Simulation summary

Se substituting for O (site 2 of 4) in CaTe3O8 in C2/c (1 in 16) was studied in HSE06 hybrid DFT, where its energy of substitution equals 3.15 eV.
S substituting for O (site 4 of 8) in Ca3LaTi4O12 in No. 6 (1 out of 24) was studied in r²SCAN+D3(BJ)-ATM, where its energy of substitution equals 4.50 eV.